First-principles data

We ran r2SCAN on Ru$_{2}$Sn$_{13}$ intermetallic (P$\bar{1}$) and found that its Ru–Sn nearest-neighbor distance is 2.60 angstrom and its distance between nearest tin atoms is 2.92 angstrom.
When In$_{3}$Se$_{2}$S$_{2}$ (C2/m) is calculated with r2SCAN+rVV10, the C$_{46}$ is 13.3 GPa.
We ran r2SCAN on the yttrium iron boride YFe$_{4}$B (P6/mmm) and found that its bulk modulus K is 150 GPa.
We ran r2SCAN on Sc$_{6}$Sb$_{2}$As$_{3}$Te (C2/m) and found that its imaginary part of the interband dielectric function at 0.5 eV is 2.2, its imaginary part of the interband dielectric function at 0.75 eV is 5.3, its imaginary part of the interband dielectric function at 1 eV is 9.3, its imaginary part of the interband dielectric function at 1.25 eV is 11, its imaginary part of the interband dielectric function at 1.5 eV is 12 and its imaginary part of the interband dielectric function at 2 eV is 12.
We ran HSE06 on the scandium tungsten oxide Sc$_{2}$W$_{3}$O$_{12}$ (P2/c) and found that its computed band gap is 4.86 eV.
When the barium molybdenum oxide Ba$_{2}$MoO$_{4}$ (Immm) is calculated with r2SCAN+U, the electronic DOS at the Fermi energy is 0.11 per eV per atom.
When the niobium cobalt boride NbCoB (Pnma) is calculated with r2SCAN, the absolute value of the nuclear quadrupole coupling constant of cobalt is 18.0 MHz, the highest pure quadrupole resonance frequency of cobalt is 3.85 MHz, the electric field gradient V$_{zz}$ at B is 0.23 ×10²¹ V/m², the B quadrupolar asymmetry parameter η$_{Q}$ is 0.47, the absolute value of the nuclear quadrupole coupling constant of boron is 0.225 MHz and the highest pure quadrupole resonance frequency of boron is 0.116 MHz.
When the cesium calcium cerium sulfide Cs$_{2}$CaCe$_{2}$S$_{6}$ (C2/m) is calculated with r2SCAN+rVV10 shifted to the HSE06 gap, the zero-frequency electronic refractive index is 2.19, the electronic part of the relative permittivity (ε$_{el}$) is 4.81, the refractive index at 589 nm is 2.40, the long-wavelength birefringence is 0.187, the birefringence (λ = 589 nm) is 0.305 and the photon energy at which the direct absorption coefficient reaches 1 μm⁻¹ is 2.66 eV.
We ran r2SCAN+rVV10 on Gd$_{2}$O$_{2}$ICl (P4mm) and found that its magnetic moment is 0.00 μB/atom.
We ran r2SCAN on Pd$_{12}$Cu$_{6}$Al intermetallic (R$\bar{3}$) and found that its volume is 13.8 Å^3/atom.
We ran r2SCAN+rVV10 on Eu(NH$_{3}$)$_{2}$(BH$_{4}$)$_{2}$ (Pbcn) and found that its number of electrons in occupied 4f states per Eu atom is 7.0, its occupied Eu 4f band centre relative to the VBM is -0.14 eV, its number of electrons in occupied 2p states per B atom is 2.7 and its occupied B 2p band centre relative to the VBM is -5.86 eV.
When GeV$_{4}$S$_{8}$ (I$\bar{4}$m2) is calculated with r2SCAN, the m$_{n}$* parallel to the (001) plane is 0.90 m0 and the electron effective mass along the c axis is 0.99 m0.
Measurements on Ba4Cu3Ge20 (Pm-3n) find a Debye temperature of 306 K (clathrate, calorimetric, heat capacity). We ran r2SCAN on the barium copper germanide Ba$_{4}$Cu$_{3}$Ge$_{20}$ (Pm$\bar{3}$n) (remark: metallic, and in good metals electrons carry most of the heat) and found that its ratio of bulk to shear moduli (K/G) is 1.97, its P-wave velocity V$_{P}$ is 4.27 km s⁻¹, its S-wave velocity V$_{S}$ is 2.35 km s⁻¹, its average sound velocity is 2.62 km s⁻¹, its Debye characteristic temperature is 276 K and its theoretical minimum κ$_{L}$ is 0.62 W/(m·K).
We ran r2SCAN+U on FePO4·2H2O (P21/c) and found that its band gap pressure coefficient is 37.6 meV/GPa, its computed band-gap deformation potential dE_g/d ln V is -2.43 eV, its computed logarithmic volume derivative of the minimum direct bandgap is -2.48 eV, its volume scaling exponent of the magnetic moment is 0.00 and its bulk modulus is 64.6 GPa.
When Y4SbTe3 (I4/mmm) is calculated with r2SCAN+rVV10, the shear modulus μ is 32.4 GPa, the Young modulus is 83.8 GPa, the Poisson's ratio (μ) is 0.29, the mass density is 6.14 g cm⁻³, the bulk modulus is 67.4 GPa and the universal elastic anisotropy index is 3.2.
When K$_{2}$VO$_{2}$F$_{3}$ (Pnma) is calculated with r2SCAN + SOC, the spin-splitting energy ΔE (VB) is 0.00 meV, the VB spin-splitting coefficient α is 0.00 eV Å, the conduction-band spin splitting Δ$_{c}$ is 0.00 meV and the conduction-band spin-splitting coefficient α is 0.00 eV Å.